First-principles data

formula  case  theory  remark  result
gaseous Nb(NMe2)3⁻  quartet, anion of: tris(dimethylamido)niobium  ωB97X-D3(BJ)  a ground state's spin is unsure  center-to-ligand Nb-N separation 2.086 Å; N–Nb–N angle 120 degrees
gas-phase ligand exchange Nb((CH3)3CN)(N(CH3)2)3 + Al(CH3)3 → Nb((CH3)3CN)(N(CH3)2)2(CH3) + Al(N(CH3)2)(CH3)2  -  ωB97X-D3(BJ)  -  r(Nb–N) of the reacting bond in the first reactant 2.00 Å; Mayer bond order of the first reactant's reacting niobium–nitrogen bond 0.85; Hirshfeld atomic charge on niobium in reactant 1 0.78 e; r(Al-C) for the reacting bond of reactant 2 1.96 Å; Mayer bond order of the reacting Al-C bond in the second reactant 1.05; net atomic charge of Al in the second reactant from Hirshfeld analysis 0.59 e
gaseous Nb(NtBu)  name: (tert-butylimido)niobium  ωB97X-D3(BJ)  -  distance between Nb and N 1.734 Å
gaseous Nb(NH2)2⁻  triplet, anion of: diamidoniobium  ωB97X-D3(BJ)  -  center-to-ligand Nb-N separation 2.014 Å; N–Nb–N angle 146 degrees
gas-phase ligand exchange Nb((CH3)3CN)(N(CH3)2)3 + AlH3 → NbH((CH3)3CN)(N(CH3)2)2 + AlH2(N(CH3)2)  -  ωB97X-D3(BJ)  -  r(Nb–N) of the reacting bond in the first reactant 2.00 Å; Mayer bond order of the first reactant's reacting niobium–nitrogen bond 0.85; Hirshfeld atomic charge on niobium in reactant 1 0.78 e; r(Al-H) for the reacting bond of reactant 2 1.59 Å; Mayer bond order of the reacting Al-H bond in the second reactant 0.95; net atomic charge of Al in the second reactant from Hirshfeld analysis 0.49 e
gaseous Nb(NtBu)(OH)3  name: (tert-butylimido)trihydroxoniobium  ωB97X-D3(BJ)  -  distance between Nb and N 1.739 Å; center-to-ligand Nb-O separation 1.915 Å; smallest N–Nb–O valence angle 108 degrees; largest nitrogen–niobium–oxygen bond angle 109 degrees; O–Nb–O angle 110 degrees